Crystal, Space group, System, Method, Remark, Electron affinity [eV]
Cs3Au2Br, P4/mmm, "(110) surface, 8.9 Å film", hybrid DFT (HSE06), -, 1.8
CuC₂NH₂Br, -, "substitutional tellurium impurity at the bromine site in a sheet, dopant: Te, 16.7%", hybrid DFT (HSE06), doubtful, 4.1
Ca₂BiF, "P2₁/c, no. 14", "(001) surface, d_slab = 10.3 Å", DFT (r2SCAN), -, 2.3
ordered InP₀.₅As₀.₅, "Pca2₁, no. 29", "(100) surface, d_slab = 10.9 Å", HISS, -, 4.2
Pb4CdTe5, C2/m, "(100) surface, 3.9 Å film", HISS, -, 4.3
CaCuBi, "F-43m, no. 216", "(110) surface, d_slab = 7.0 Å", DFT (r2SCAN), -, 3.4
FeAsTe, "P2₁/c, no. 14", "(010) surface, d_slab = 6.0 Å", DFT (r2SCAN), -, 5.0
MgCuAs, -, "(11-20) slab, thickness: approx. 8 Å, indexing: ordered cell, substitution: Hg for outermost Mg", DFT (r2SCAN), -, 4.4
CeTeCl, "P4/nmm, no. 129", "(001) surface, d_slab = 8.1 Å", hybrid DFT (HSE06), doubtful, 4.6
Ag₂AuGaF₆, "C2/m, no. 12", "(010) surface, d_slab = 4.3 Å", r²SCAN+D3(BJ)-ATM, -, 4.3
Sr2RuCuO6, I4/m, "(100) surface, 5.2 Å film", hybrid DFT (HSE06), -, 4.5
VPt2SSe5, -, sheet, DFT (r2SCAN), doubtful, 5.0
Cs₅CuBi₂, "R-3m, no. 166", "(11-20) surface, d_slab = 6.4 Å", DFT (PBEsol), -, 1.5
UB₂O₆, "C2, no. 5", "2D sheet, 3-layer", r²SCAN+D4, -, 5.6
Cu₂HfS₃, "C2/m, no. 12", "(110) surface, d_slab = 3.6 Å", SOGGA, -, 4.2
AgBS₂, "C2/c, no. 15", "(001) surface, d_slab = 4.6 Å", DFT (PBEsol), -, 3.9
GeSSe, -, sheet, DFT (r2SCAN), doubtful, 4.0
CsLaTe₂, "R-3m, no. 166", "(11-20) surface, d_slab = 7.0 Å", DFT (r2SCAN), -, 2.6
HfSnSSe₃, -, 2D sheet, hybrid DFT (HSE06), -, 5.3
Hf₂TiS₅Se, -, 2D sheet, DFT (r2SCAN), -, 5.5
KPtO₆I, "P312, no. 149", "(11-20) surface, d_slab = 10.4 Å", DFT (PBEsol), -, 5.4
InGaAsSb, "Cm, no. 8", "(010) surface, d_slab = 10.8 Å", DFT (PBEsol), -, 4.1
LaYCu2O4, P-3m1, "(11-20) surface, 3.7 Å film", vdW-DF3-opt2, -, 2.4
InGa₂P₃, "C2/m, no. 12", "(100) surface, d_slab = 6.0 Å", DFT (PBEsol), -, 3.9
CsH₂I, "Pmmn, no. 59", "(010) surface, d_slab = 11.1 Å", DFT (LDA), -, 1.5
SrGeSe₃, "C2/m, no. 12", "(001) surface, d_slab = 9.4 Å", MS-B86bl, -, 3.1
Y₂S₃, "Pnma, no. 62", "(010) surface, d_slab = 7.7 Å", TASK, -, 3.1
GaAlSb2, Pmn21, "(100) surface, 4.3 Å film", hybrid DFT (HSE06), -, 3.6
In₂GaAlSe₆, "C2/c, no. 15", "(001) surface, d_slab = 10.5 Å", hybrid DFT (HSE06), -, 4.2
Si, "P2₁/m, no. 11", "(100) surface, 14.2 Å film with H-terminated surfaces", DFT (PBEsol), -, 4.2
LaScO₃, "P-6m2, no. 187", "(11-20) surface, d_slab = 11.9 Å", DFT (LDA), -, 4.3
Ga₂Al₂P₃As, "P3m1, no. 156", "(11-20) surface, d_slab = 5.8 Å", hybrid DFT (HSE06), -, 4.3